Calculated properties

(111)-oriented Si surface, 15.8 Å film, hydrogen-capped; AM05 (remark: doubtful: it includes the strain energy of another functional's geometry); surface energy referenced to the bulk and molecular H2: 0.135 J/m2
(11-20)-oriented ordered Ge0.75Si0.25 surface [No. 156], 5.9 Å film, hydrogen-capped; PBE (remark: doubtful: it includes the strain energy of another functional's geometry); surface energy referenced to the bulk and molecular H2: 0.292 J/m2
wurtzite SiGe [P63mc], (10-10) surface, 16.9 Å film, hydrogen-capped; PBE (remark: doubtful: it includes the strain energy of another functional's geometry); surface energy referenced to the bulk and molecular H2: 0.224 J/m2
(10-10)-oriented ordered Sn0.5Ge0.5 surface [No. 186], 11.1 Å film, hydrogen-capped; LDA; surface energy referenced to the bulk and molecular H2: 0.334 J/m2
hexagonal-diamond Ge [P63/mmc], (10-11) surface, 10.9 Å film, hydrogen-capped; PET-OMAD-S (machine-learned potential); surface energy referenced to the bulk and molecular H2: 0.344 J/m2
(100)-oriented SnSi2Ge3 surface [No. 119], 8.1 Å film, hydrogen-capped; LDA (remark: doubtful: it includes the strain energy of another functional's geometry); surface energy referenced to the bulk and molecular H2: 0.108 J/m2
(100)-oriented Si5C surface [No. 119], 7.1 Å film, hydrogen-capped; PET-OMAD-S (machine-learned potential); surface energy referenced to the bulk and molecular H2: -0.276 J/m2
SnGe5 [Imm2], (010) surface, 18.5 Å film, hydrogen-capped; PBEsol; surface energy referenced to the bulk and molecular H2: 0.390 J/m2
SnSi5 [Imm2], (010) surface, 5.9 Å film, hydrogen-capped; PBEsol; surface energy referenced to the bulk and molecular H2: 0.180 J/m2
3C-SiC [F-43m], (110) surface, 15.5 Å film, hydrogen-capped; PBE; surface energy referenced to the bulk and molecular H2: -0.093 J/m2
(010)-oriented Ge5Si surface [No. 44], 6.1 Å film, hydrogen-capped; WC (remark: doubtful: it includes the strain energy of another functional's geometry); surface energy referenced to the bulk and molecular H2: 0.247 J/m2
(11-20)-oriented ordered Sn0.25Si0.75 surface [No. 156], 10.0 Å film, hydrogen-capped; LDA (remark: doubtful: it includes the strain energy of another functional's geometry); surface energy referenced to the bulk and molecular H2: 0.069 J/m2
(110)-oriented SnSi2 surface [No. 74], 7.7 Å film, hydrogen-capped; PET-OMAD-S (machine-learned potential); surface energy referenced to the bulk and molecular H2: 0.189 J/m2
(010)-oriented SnGe4Si surface [No. 44], 4.1 Å film, hydrogen-capped; PBEsol; surface energy referenced to the bulk and molecular H2: 0.329 J/m2
GeSi3 [Pmc21], (010) surface, 20.1 Å film, hydrogen-capped; PBEsol; surface energy referenced to the bulk and molecular H2: 0.238 J/m2
diamond (C), (110) slab, 8.8 Å film, hydrogen-capped; RPBE; surface energy referenced to the bulk and molecular H2: -0.731 J/m2
(11-20)-oriented ordered Sn0.25Ge0.75 surface [No. 160], 8.3 Å film, hydrogen-capped; PET-OMAD-S (machine-learned potential); surface energy referenced to the bulk and molecular H2: 0.327 J/m2
GeSi5 [I-4m2], (100) surface, 3.9 Å film, hydrogen-capped; PBEsol; surface energy referenced to the bulk and molecular H2: 0.193 J/m2
(110)-oriented ordered Ge0.4Si0.6 surface [No. 12], 7.7 Å film, hydrogen-capped; PBEsol; surface energy referenced to the bulk and molecular H2: 0.267 J/m2
(11-20)-oriented Si3Ge2Sn surface [No. 156], 6.0 Å film, hydrogen-capped; PBEsol; surface energy referenced to the bulk and molecular H2: 0.216 J/m2
(010)-oriented SnSiGe surface [No. 8], 4.2 Å film, hydrogen-capped; r2SCAN (remark: doubtful: it includes the strain energy of another functional's geometry); surface energy referenced to the bulk and molecular H2: 0.281 J/m2
(100)-oriented ordered Si0.5Sn0.5 surface [No. 25], 14.9 Å film, hydrogen-capped; PBE; surface energy referenced to the bulk and molecular H2: 0.188 J/m2
(100)-oriented Si3GeSn2 surface [No. 119], 8.3 Å film, hydrogen-capped; PBEsol; surface energy referenced to the bulk and molecular H2: 0.264 J/m2
Si2GeSn [P3m1], (11-20) surface, 8.2 Å film, hydrogen-capped; PBE; surface energy referenced to the bulk and molecular H2: 0.198 J/m2
SnSiGe2 [Fmm2], (010) surface, 4.9 Å film, hydrogen-capped; PET-MAD-S 1.6 (machine-learned potential); surface energy referenced to the bulk and molecular H2: 0.523 J/m2
(11-20)-oriented ordered Sn0.5Ge0.25Si0.25 surface [No. 160], 6.4 Å film, hydrogen-capped; r2SCAN+D3(BJ) (remark: doubtful: it includes the strain energy of another functional's geometry); surface energy referenced to the bulk and molecular H2: 0.461 J/m2
(11-20)-oriented ordered Sn0.75Si0.25 surface [No. 156], 8.8 Å film, hydrogen-capped; PBEsol; surface energy referenced to the bulk and molecular H2: 0.311 J/m2
Ge4Si [C2/m], (100) surface, 5.8 Å film, hydrogen-capped; PBE; surface energy referenced to the bulk and molecular H2: 0.397 J/m2
gray tin (Sn), (111) slab, 3.8 Å film, hydrogen-capped; optB88-vdW; surface energy referenced to the bulk and molecular H2: 0.392 J/m2